Calculations on C on Si's site next to Ti on Si's site in 4H-SiC (space group P63mc) (4H polytype, charge -1, C1 symmetry) with HSE06 at r2SCAN's lattice yield a ⟨d(C–C)⟩ over 2 C neighbors of the defect C (96-site cell, single k-point) of 1.620 Å.